Computed values

polar orthorhombic HfO2 [Pca2_1, #29], nearest-neighbor H_{i}–Sr_{Hf} pair, lowest-energy structure taken separately for each charge by r2SCAN meta-GGA (remark: not checked against measurements) => defect relaxation volume in charge state -1 at E_F = E_VBM 15.1 Å3, defect relaxation volume in charge state -1 at E_F = E_CBM 13.3 Å3, sensitivity of the defect formation energy to biaxial tensile strain in the (001) plane, charge state -1, electron chemical potential at the VBM -273 meV/%, first derivative of the defect formation energy with respect to tensile strain, [100] uniaxial stress, q = -1, Fermi level pinned at the top of the valence band -60 meV/%